Compound & System & Method & Remark & Result \\
\hline
cleavage of fluorine from surface-bound SiF₃N(CH₃)₂, with SiF₂N(CH₃)₂ and F both staying adsorbed, on tetragonal MoSi₂(112) terminated by silicon & - & optB88-vdW//rev-vdW-DF2 & the same calculation in rev-vdW-DF2 missed its lab check & activation barrier from the adsorbed reactant 0.50 eV; energy of the transition state relative to the gas-phase reactant -0.39 eV \\
the reaction Al(C2H5)2Br* → Al(C2H5)2* + Br* on Al-terminated γ-TiAl(110) & - & rev-vdW-DF2 & this method missed its lab check; a reactant or product has no intact minimum; further bonds break past the saddle & activation barrier from the adsorbed reactant 0.13 eV; energy of the transition state relative to the gas-phase reactant -1.39 eV \\
Ti(NH₃)Cl₄(ad) → Ti(HCl)(NH₂)Cl₃(ad) on TiN(100) (N/Ti-terminated) & - & r2SCAN+rVV10//rev-vdW-DF2 & the same calculation in rev-vdW-DF2 missed its lab check & activation barrier from the adsorbed reactant 1.57 eV \\
elementary step Ru(cyclo[C(CH₂CH₂)CHCHCHCH])(ads) → Ru(ads) + cyclo[C(CH₂CH₂)CHCHCHCH](ads) on the Ru(10-11) surface & - & RPBE//rev-vdW-DF2 & DFT didn't follow the whole path & activation barrier from the adsorbed reactant 2.04 eV \\
SiHF₂(ads) → SiF₂(ads) + H(ads) on Si-terminated PtSi(011) (axes b < a < c) & - & rev-vdW-DF2 & this method missed its lab check & activation barrier from the adsorbed reactant 0.44 eV \\
elementary step CH₃C(CH₂)CH₂* + * → CH₃C(CH)CH₂* + H* on Al₃Ta(110) with Al termination & - & r2SCAN+rVV10//rev-vdW-DF2 & the same calculation in rev-vdW-DF2 missed its lab check & activation barrier from the adsorbed reactant 1.52 eV \\
the reaction cyclo[CH(SiCl2)CHCHCHCH]* → cyclo[CH(SiCl)CHCHCHCH]* + Cl* on Co/Si-terminated CoSi2(110) & - & optB88-vdW//rev-vdW-DF2 & the same calculation in rev-vdW-DF2 missed its lab check & activation barrier from the adsorbed reactant 0.22 eV \\
CH₂CHCHCH₂(ads) → CH₂CHCCH₂(ads) + H(ads) on the Mo(110) surface & - & r2SCAN+rVV10//rev-vdW-DF2 & the same calculation in rev-vdW-DF2 missed its lab check & activation barrier from the adsorbed reactant 0.37 eV; energy of the transition state relative to the gas-phase reactant -2.90 eV \\
HCHO* dissociation to CH₂* + O* over the Ru/Si-terminated CsCl-type RuSi(110) slab & - & RPBE//rev-vdW-DF2 & - & activation barrier from the adsorbed reactant 1.07 eV; energy of the transition state relative to the gas-phase reactant 0.72 eV \\
splitting of Rh(acac)2 adsorbed on Rh(211) into surface-bound Rh(CH₃C(O)CHC(CH₂)O)(acac) and one H adatom & acac: acetylacetonate & r2SCAN+rVV10//rev-vdW-DF2 & the same calculation in rev-vdW-DF2 missed its lab check; the slab's lower magnetic state isn't used & activation barrier from the adsorbed reactant 0.25 eV \\
the reaction CH3CHC* → CH2CHC* + H* on Ni-terminated δ-Ni2Si(100) (axes b < a < c) & - & r2SCAN+rVV10//rev-vdW-DF2 & the same calculation in rev-vdW-DF2 missed its lab check & activation barrier from the adsorbed reactant 0.90 eV \\
reaction SiCl* → Cl* + Si* on Si/Ti-terminated Ti5Si3(0001) & - & r2SCAN+rVV10//rev-vdW-DF2 & the same calculation in rev-vdW-DF2 missed its lab check; run without spin, with rev-vdW-DF2's change with spin added; the program warned about an electronic state; the barrier may be too low, as DFT didn't follow the whole path & activation barrier from the adsorbed reactant 0.08 eV \\
bond cleavage in Mo(NH₂)I₄* yielding Mo(NH)I₄* and H* on the Mo/N-terminated (001) facet of β-phase Mo₂N & - & optB88-vdW//rev-vdW-DF2 & the same calculation in rev-vdW-DF2 missed its lab check & activation barrier from the adsorbed reactant 1.23 eV \\
reaction (Cp)* → cyclo[CCHCHCHCH]* + H* on Si-terminated IrSi(011) (axes b < a < c) & - & RPBE//rev-vdW-DF2 & - & activation barrier from the adsorbed reactant 1.11 eV \\
the reaction CH3OH* → CH2OH* + H* on Ir(111) precovered with 13.6 F per nm² & 1.03 nm² cell & RPBE//rev-vdW-DF2 & - & activation barrier from the adsorbed reactant 0.95 eV; reverse activation barrier from the separately adsorbed products 0.57 eV; energy of the transition state less that on the clean surface, both relative to the gas -0.65 eV \\
the reaction CH3OH* → CH2OH* + H* on Si-terminated NbSi2(10-12) & - & rev-vdW-DF2 & this method missed its lab check & activation barrier from the adsorbed reactant 1.26 eV; energy of the transition state relative to the gas-phase reactant 0.65 eV \\